1. aluminum nitride, lithium at the aluminum position next to gallium at the aluminum position, charge 0, spin 1, about Cs symmetry, nucleus: Al with 4 N at 1.87 to 1.92 Å, 1.92 Å from the atom with the most spin: DD-PBE0 on HSE06 geometries (remark: the isotropic part lacks core polarization) a_iso(²⁷Al) -11.8 MHz, ²⁷Al anisotropic hyperfine constant b (A∥ = a + 2b) 0.63 MHz
2. corundum (alumina), zirconium at the aluminum position next to hafnium at the aluminum position, charge -1, spin 1/2, about C1 symmetry, nucleus: Al with 6 O at 1.82 to 1.99 Å, 3.5 Å from the atom with the most spin: HSE06 (remark: the isotropic part lacks core polarization) a_iso(²⁷Al) 23.2 MHz, ²⁷Al anisotropic hyperfine constant b (A∥ = a + 2b) 0.42 MHz